First-principles data

[HSE06 on r²SCAN geometries] low-density a-InGaZnO4 (ρ = 5.53 g/cm³), Ga atom (neighbours O at 1.80, 1.81 and 1.91 Å; nearest metal Zn at 2.76 Å; 1.65 Å from the defect) with the most spin in its sphere at an O vacancy (charge +1; the missing O was bonded to 1 Ga and 2 Zn; nearest metals Ga at 1.6 Å, Zn at 1.9 Å, Ga at 3.0 Å, Zn at 3.2 Å and Ga at 3.7 Å) (remark: a learned potential made the glass; this form is never the stable one in HSE06): l = 0 component of the spin population in the atom's PAW augmentation sphere = 0.073 electrons, α minus β p-electron population in the atom's PAW sphere = 0.099 electrons, d component of the site-projected spin magnetisation (PAW sphere) = 0.013 electrons